DFT results

| compound | symmetry | functional | result |
|---|---|---|---|
| CsIr(PO4)2 | C2/m | r2SCAN shifted to the HSE06 gap | static refractive index n(0) 2.27; high-frequency dielectric constant ε∞ 5.14; real refractive index (589 nm) 3.00; long-wavelength birefringence 0.511; birefringence at 589 nm 2.308; absorption threshold for vertical transitions at α = 1 μm⁻¹ 1.55 eV |
| RbBeCl3 | C2/m | r2SCAN+rVV10 shifted to the HSE06 gap | static refractive index n(0) 1.65; high-frequency dielectric constant ε∞ 2.72; real refractive index (589 nm) 1.66; long-wavelength birefringence 0.021; birefringence at 589 nm 0.022; Abbe no. 56 |
| Ga3O3N | R-3m | r2SCAN shifted to the HSE06 gap | static refractive index n(0) 2.01; high-frequency dielectric constant ε∞ 4.05; real refractive index (589 nm) 2.05; long-wavelength birefringence 0.033; birefringence at 589 nm 0.036; Abbe no. 37 |
| CsTlTiBr6 | P312 | r2SCAN+rVV10 shifted to the HSE06 gap | static refractive index n(0) 2.03; high-frequency dielectric constant ε∞ 4.14; real refractive index (589 nm) 2.41; long-wavelength birefringence 0.162; birefringence at 589 nm 0.486; absorption threshold for vertical transitions at α = 1 μm⁻¹ 2.43 eV |
| Cu2FeSbO6 | P1 | r2SCAN+U shifted to the HSE06 gap | static refractive index n(0) 2.23; high-frequency dielectric constant ε∞ 4.99; real refractive index (589 nm) 2.37; long-wavelength birefringence 0.129; birefringence at 589 nm 0.180; Abbe no. 9.8 |
| Na2LiCeI6 | R3 | r2SCAN+U shifted to the HSE06 gap | static refractive index n(0) 1.81; high-frequency dielectric constant ε∞ 3.28; real refractive index (589 nm) 1.85; long-wavelength birefringence 0.004; birefringence at 589 nm 0.005; Abbe no. 32 |
| K3Hg2ZnF9 | P-3m1 | r2SCAN shifted to the HSE06 gap | static refractive index n(0) 1.56; high-frequency dielectric constant ε∞ 2.42; real refractive index (589 nm) 1.58; long-wavelength birefringence 0.000; birefringence at 589 nm 0.000; Abbe no. 37 |
| KFeBP2O8(OH) | P21/c | r2SCAN+U shifted to the HSE06 gap | static refractive index n(0) 1.63; high-frequency dielectric constant ε∞ 2.67; real refractive index (589 nm) 1.66; long-wavelength birefringence 0.034; birefringence at 589 nm 0.041; Abbe no. 33 |
| TlCuMnCl5 | C2/c | r2SCAN+U+rVV10 shifted to the HSE06 gap | static refractive index n(0) 2.31; high-frequency dielectric constant ε∞ 5.35; real refractive index (589 nm) 1.48; long-wavelength birefringence 0.488; birefringence at 589 nm 1.048; absorption threshold for vertical transitions at α = 1 μm⁻¹ 1.30 eV |
| NaCeSeS | R3m | r2SCAN+rVV10 shifted to the HSE06 gap | static refractive index n(0) 2.13; high-frequency dielectric constant ε∞ 4.54; real refractive index (589 nm) 2.21; long-wavelength birefringence 0.115; birefringence at 589 nm 0.139; Abbe no. 18 |
| Y2NiGeO6 | P21/c | r2SCAN+U shifted to the HSE06 gap | static refractive index n(0) 1.99; high-frequency dielectric constant ε∞ 3.95; real refractive index (589 nm) 2.02; long-wavelength birefringence 0.030; birefringence at 589 nm 0.032; Abbe no. 47 |
| Cs2HgSiF6 | Fm-3m | r2SCAN shifted to the HSE06 gap | static refractive index n(0) 1.60; high-frequency dielectric constant ε∞ 2.56; real refractive index (589 nm) 1.63; Abbe no. 34; absorption threshold for vertical transitions at α = 1 μm⁻¹ 5.70 eV; computed absorption threshold measured from the band-gap energy 0.09 eV |